Calculated properties

When GeSi2As (P-3m1) is calculated with r2SCAN+D4, the mean atomic volume is 22.1 Å^3/atom.
When LiSr2Ge3 (001) (Fddd) is calculated with r2SCAN+rVV10, the specific surface energy is 1.00 J m-2.
We ran linear response in r2SCAN on NiCuSi4 (P4/mmm) (spin-orbit: if heavy) and found that its electron-phonon coupling strength is 0.62.
When Zn2GeSiN4 (P21) is calculated with r2SCAN, the bulk modulus B is 200 GPa.
When Cu2CdGeTe2S2 (C2) is calculated with r2SCAN, the mean atomic volume is 23.9 Å^3/atom.
When BaAl4SnTe8 (C2) is calculated with PBE0, the net magnetic moment μ is 0.00 μB/atom.
When YZn10Al2 (Fmmm) is calculated with r2SCAN, the ρ_calc is 6.57 g/cc, the energy relative to the most stable decomposition products is 22 meV atom⁻¹, the cohesive energy per atom is 2.19 eV per atom and the electronic density of states at the Fermi level N(EF) is 0.22 per eV per atom.
When Ga2Al3Sb3Te3 (P1) is calculated with r2SCAN+rVV10, the formation energy is -0.33 eV per atom.
We ran r2SCAN on LiTi5C4O2 (P-3m1) and found that its net magnetic moment μ is 0.00 μB/atom.
We ran HSEsol on ZnTi3O7 (Cc) and found that its net magnetic moment μ is 0.00 μB/atom.
We ran r2SCAN on MgZr3N (Pm-3m) and found that its modulus of rigidity is 70 GPa and its E is 179 GPa.
We ran r2SCAN on Ir2Pt6BeSi3 (114) (P-4m2) and found that its specific surface energy is 2.07 J m-2.
We ran r2SCAN+rVV10 on CoNiGa2 (Fm-3m) and found that its max. atomic moment is 1.16 μ_B, its magnetization is 0.34 T, its absolute DOS spin polarization at EF is 24 % and its magnetic energy difference ΔE = E_other − EFM (lowest-energy other order) is 38 meV per magnetic atom.
When BN (Pm) is calculated with r2SCAN, the formation energy is -1.33 eV per atom. In the lab, BN (phase not stated) shows a formation enthalpy of -252 kJ/mol (298 K).
When Mn3NF3 (Pm-3m) is calculated with r2SCAN+U, the net magnetic moment μ is 0.00 μB/atom.
When CuTiON (R3m) is calculated with r2SCAN, the computed E_gap is 1.45 eV.